* monoclinic NaCu2ScSi2Se6 in C2: the study of doping limits (r2SCAN+rVV10, against HSE06's band edges) n-type doping limit (E_CBM − EF) 1.21 eV
* monoclinic Ag2HgSiTe3Se in Cm: the study of doping limits (r2SCAN+rVV10, against HSE06's band edges) n-type doping limit (E_CBM − EF) 0.39 eV, p-type doping limit above the VBM 0.04 eV
* hexagonal Y2O2S in P-3m1: the study of doping limits (r2SCAN, against HSE06's band edges) n-type doping limit (E_CBM − EF) -0.64 eV, p-type doping limit above the VBM 0.28 eV
* monoclinic ZnIn2(P2S6)2 in P2/c: the study of doping limits (r2SCAN+rVV10, against HSE06's band edges) n-type doping limit (E_CBM − EF) 1.04 eV
* Li2GeSe3 in Cc: the study of doping limits (r2SCAN+rVV10, against HSE06's band edges) n-type doping limit (E_CBM − EF) 0.41 eV
* monoclinic Cs2Ca2BiSb in P21/m: the study of doping limits (r2SCAN+rVV10, against HSE06's band edges) n-type doping limit (E_CBM − EF) -0.27 eV, p-type doping limit above the VBM -0.14 eV
* trigonal Sn2GeO6 in P321: the study of doping limits (r2SCAN, against HSE06's band edges) n-type doping limit (E_CBM − EF) -2.04 eV, p-type doping limit above the VBM 1.40 eV
* hexagonal ordered WSe1.5S0.5 in P63/mmc: the study of doping limits (r2SCAN+rVV10, against HSE06's band edges) n-type doping limit (E_CBM − EF) -0.97 eV